Computed values

1. clean (110) facet of Mo, reaction Ru(EtCp)2 → Ru(EtCp)* + EtCp* (Ru(EtCp)2 = bis(ethylcyclopentadienyl)ruthenium) at a full inhibitor layer of pyridine (bound by pyridine → C5H4N* + ½ H2; 4.6 per nm²), 10 Pa gas pressure, 1.54 nm² cell: transition-state theory on rev-vdW-DF2//r2SCAN+rVV10 (remark: not checked against measurements; from a constrained structure, not a true saddle; the final products' energy is unknown; with estimated vibrations) log10 of the net rate per site in s⁻¹ at 150 °C, ignoring competing reactions -73.7, log10 of the net rate per site in s⁻¹ at 250 °C, ignoring competing reactions -59.9, log10 of the net rate per site in s⁻¹ at 350 °C, ignoring competing reactions -50.5